* Ga3PSb2 in P3m1: DFT (PBEsol) volume 26 Å³/atom